* Rh2IrZn5 in Imma: the learned potential PET-MAD, at its own relaxed structure and not DFT's V0 (MLIP-relaxed structure) 13.53 Å³ per atom, E_f (MLIP energies, MLIP-relaxed geometries) -0.392 eV per atom, energy relative to competing phases from a machine-learning potential at its own optimized geometries 21 meV atom⁻¹
* monoclinic Ag4F4K in #11: the learned potential PET-MAD, at its own relaxed structure and not DFT's V0 (MLIP-relaxed structure) 17.14 Å³ per atom, E_f (MLIP energies, MLIP-relaxed geometries) -1.458 eV per atom, energy relative to competing phases from a machine-learning potential at its own optimized geometries 4 meV atom⁻¹